DFT results

We ran DFT-LDA on ordered Hf0.5Zr0.5As2 [Pmn21, No. 31] ((100) in-plane biaxial strain of +1.5%) and found that its d_max from Zr to its first coordination shell is 2.976 Å and its relative change in the (100) interplanar spacing is -1.102 %.
When O6 Si2 Zr1 [C222, No. 21] is calculated with DFT (PBEsol), the d_max from Zr to its first coordination shell is 1.948 Å.